Calculated properties

Calculations on a neutral C interstitial in Ta2Mo (P-3m1) (36-atom cell, Ta-rich) with r2SCAN yield a defect formation enthalpy ΔH_f of -0.62 eV.
With PET-OMAD-S (machine-learned potential), we obtain for a neutral nitrogen vacancy defect in tetragonal LaRuNAs (P4/nmm, tetragonal) (32-atom cell, from the pure elements) a defect formation enthalpy ΔH_f of 0.34 eV.
Calculations on a neutral tin vacancy defect (site 2 of 3) in tetragonal La2Ag3CuSn4 (P-4m2, tetragonal) (30-atom cell, from the pure elements) with PET-OMAD-S (machine-learned potential) yield a defect formation enthalpy ΔH_f of 0.98 eV.
Calculations on a neutral calcium vacancy defect (site 1 of 3) in rhombohedral ordered Sr0.375Ca0.625 (R-3m, rhombohedral) (32-atom cell, Ca-rich) with r²SCAN+D3(BJ) yield a defect formation enthalpy ΔH_f of 1.43 eV.
With HSE06, we obtain for neutral platinum on the lanthanum site (next to 3 Pt) in tetragonal La8IrPt5 (I-4, tetragonal) (28-atom cell, from the pure elements) (remark: doubtful: it includes the strain energy of another functional's geometry) a defect formation enthalpy ΔH_f of 0.64 eV.
Calculations on neutral sulfur on the selenium site (site 3 of 3) in trigonal MgZn7S5Se3 (P3m1, trigonal) (48-atom cell, from the pure elements) with PET-OMAD-S (machine-learned potential) yield a defect formation enthalpy ΔH_f of -0.34 eV.
Calculations on a neutral Li interstitial in TaMo2Si2C5 (P3m1) (40-atom cell, from the pure elements) with PBEsol yield a defect formation enthalpy ΔH_f of -0.05 eV.
Calculations on a neutral indium vacancy defect in triclinic InGaTe3 (P1, triclinic) (30-atom cell, from the pure elements) with PBEsol+D3 (remark: doubtful: it includes the strain energy of another functional's geometry) yield a defect formation enthalpy ΔH_f of 1.82 eV.
Calculations on a neutral Ca-on-Ba antisite in Ba2CaRuO6 (I4/m) (30-atom cell, from the pure elements) with HSE06 (remark: not the ground state; doubtful: it includes the strain energy of another functional's geometry) yield a defect formation enthalpy ΔH_f of 0.50 eV.
Calculations on a neutral potassium vacancy defect (5-fold site) in orthorhombic KAs (P2_12_12_1, orthorhombic) (32-atom cell, K-rich) with r2SCAN yield a defect formation enthalpy ΔH_f of 1.66 eV.
Calculations on a neutral Ag vacancy (site 3 of 3) in Ag6Cu (R-3m) (28-atom cell, Ag-rich) with SOGGA (remark: doubtful: it includes the strain energy of another functional's geometry) yield a defect formation enthalpy ΔH_f of 1.19 eV.
Calculations on a neutral nickel vacancy defect (12-fold site) in triclinic Ni12P5 (P-1, triclinic) (34-atom cell, P-rich) with r2SCAN yield a defect formation enthalpy ΔH_f of -0.22 eV.
Calculations on a neutral silver vacancy defect (site 1 of 4) in tetragonal Ag3Cu (P4/mmm, tetragonal) (32-atom cell, Cu-rich) with PBEsol yield a defect formation enthalpy ΔH_f of 1.32 eV.
With r²SCAN+D3(BJ)-ATM, we obtain for a neutral bismuth vacancy defect in monoclinic Ti3Bi (C2, monoclinic) (32-atom cell, Ti-rich) (remark: doubtful: it includes the strain energy of another functional's geometry) a defect formation enthalpy ΔH_f of 2.20 eV.
Calculations on neutral iron on the silicon site (3-fold site) in monoclinic LaFeSi2 (P2_1/m, monoclinic) (32-atom cell, from the pure elements) with r2SCAN (remark: doubtful: the cells may be in different spin or electronic states, so their differences needn't come from the stated change) yield a defect formation enthalpy ΔH_f of 1.38 eV.
With PBEsol, we obtain for neutral interstitial sulfur in monoclinic Cu5Si2S7 (C2, monoclinic) (28-atom cell, from the pure elements) (remark: doubtful: it relaxed to a cell whose proportions differ from the given one's by over 8%) a defect formation enthalpy ΔH_f of 2.03 eV.
With optB88-vdW, we obtain for a neutral tantalum vacancy defect in monoclinic PdTa2Te6 (C2/m, monoclinic) (27-atom cell, from the pure elements) (remark: doubtful: it includes the strain energy of another functional's geometry) a defect formation enthalpy ΔH_f of 2.52 eV.
Calculations on a neutral palladium vacancy defect in monoclinic Na2PdO3 (C2/m, monoclinic) (36-atom cell, from the pure elements) with PET-OMat-S (machine-learned potential) yield a defect formation enthalpy ΔH_f of 5.12 eV.
With HSE06, we obtain for a neutral scandium vacancy defect (site 2 of 2) in monoclinic Sc6Sb3AsSe2 (C2/m, monoclinic) (36-atom cell, from the pure elements) (remark: doubtful: it includes the strain energy of another functional's geometry) a defect formation enthalpy ΔH_f of 2.08 eV.
Calculations on a neutral Ge vacancy (site 1 of 2) in La8Ge5Bi (I-4) (28-atom cell, from the pure elements) with LDA (remark: doubtful: it includes the strain energy of another functional's geometry) yield a defect formation enthalpy ΔH_f of 2.81 eV.
With PET-OMat-S (machine-learned potential), we obtain for a neutral tellurium vacancy defect in rhombohedral CsLaTe2 (R-3m, rhombohedral) (28-atom cell, from the pure elements) a defect formation enthalpy ΔH_f of 3.69 eV.
With r²SCAN+SOC, we obtain for a neutral tantalum vacancy defect (site 2 of 2) in tetragonal ordered Ta0.625Nb0.375C (P4/mmm, tetragonal) (32-atom cell, from the pure elements) (remark: doubtful: it includes the strain energy of another functional's geometry) a defect formation enthalpy ΔH_f of 4.12 eV.
Calculations on neutral zirconium on the indium site in L21 ZrAu2In (32-atom cell, from the pure elements) with BLYP (remark: doubtful: it includes the strain energy of another functional's geometry) yield a defect formation enthalpy ΔH_f of -0.29 eV.
With MACE-MPA-0 (machine-learned potential), we obtain for neutral chromium on the tantalum site (site 1 of 2) in monoclinic Ti2CrTa3C6 (C2/m, monoclinic) (24-atom cell, from the pure elements) a defect formation enthalpy ΔH_f of 1.63 eV.
Calculations on a neutral silver vacancy defect in orthorhombic RbLiAg2Br4 (I222, orthorhombic) (32-atom cell, from the pure elements) with MS0 (remark: doubtful: it includes the strain energy of another functional's geometry) yield a defect formation enthalpy ΔH_f of 0.63 eV.
With MACE-MPA-0 (machine-learned potential), we obtain for a neutral gold vacancy defect in monoclinic Pd2Au2AgCu2 (C2/m, monoclinic) (28-atom cell, from the pure elements) a defect formation enthalpy ΔH_f of 1.22 eV.
With HSE06, we obtain for a neutral carbon vacancy defect (next to 4 Si) in orthorhombic SiC (silicon carbide) (Amm2, orthorhombic) (48-atom cell, C-rich) a defect formation enthalpy ΔH_f of 1.93 eV.
With r²SCAN+SOC, we obtain for a neutral germanium vacancy defect (next to 2 Ge and 2 Si) in monoclinic Ge3Si8C (Cm, monoclinic) (36-atom cell, from the pure elements) (remark: doubtful: it includes the strain energy of another functional's geometry) a defect formation enthalpy ΔH_f of 1.78 eV.
Calculations on neutral interstitial oxygen in orthorhombic LaCuO3 (Imma, orthorhombic) (40-atom cell, from the pure elements) with r2SCAN yield a defect formation enthalpy ΔH_f of 4.55 eV.
With PBEsol, we obtain for a neutral indium vacancy defect (site 2 of 4) in orthorhombic Au5Ag3In6Sn2 (Pmm2, orthorhombic) (32-atom cell, from the pure elements) a defect formation enthalpy ΔH_f of 1.12 eV.
With r²SCAN+SOC, we obtain for a neutral silicon vacancy defect (site 7 of 14) in rhombohedral ordered Ge0.125Si0.875 (R3m, rhombohedral) (48-atom cell, Ge-rich) (remark: doubtful: it includes the strain energy of another functional's geometry) a defect formation enthalpy ΔH_f of 3.17 eV.
Calculations on neutral tantalum on the hafnium site in tetragonal Hf2TaAu (P4/mmm, tetragonal) (32-atom cell, from the pure elements) with r2SCAN yield a defect formation enthalpy ΔH_f of 0.56 eV.